Simulation summary

| Crystal | System | Functional | Remark | E_des [eV] |
|---|---|---|---|---|
| otherwise hydrogen-terminated 4H-SiC(0001̄) surface with steps one bilayer high | reaction CH3* → CH3(g) (desorption of a radical) at a surface Si atom at a step's edge, neighbouring Si capped by H, 2.62 nm² simulation cell | ωB97M-V//r2SCAN+rVV10 | not checked against measurements | 3.99 |
| otherwise clean GaAs(001)-β2(2×4) | reaction Cl* → Cl(g) (desorption of a radical) at a surface As atom, a neighbouring As bears nothing, the dimer is a top one, 2.55 nm² cell | RPBE//r2SCAN+rVV10 | not checked against measurements | 1.59 |
| β2(2×4) reconstruction of otherwise bare GaAs(001) | reaction CH3* → CH3(g) (desorption of a radical) at a surface Ga atom at the trench's edge, an adjacent As free of adsorbates, cell area 2.55 nm² | r2SCAN+rVV10 | not checked against measurements | 1.58 |
| GaP(001)-(2×2), H-covered | reaction H* → H(g) (desorption of a radical) at a surface P atom, one H per dimer, 1.18 nm² cell | HSE06-D3(BJ)//r2SCAN+rVV10 | not checked against measurements | 3.47 |